Calculated properties

- gaseous TaCl4(hfac)⁻, doublet, anion of: tetrachloro(hexafluoroacetylacetonato)tantalum: ωB97X-D3(BJ) ∠(Cl–Ta–O)_max 174 °, O–Ta–O angle 84 °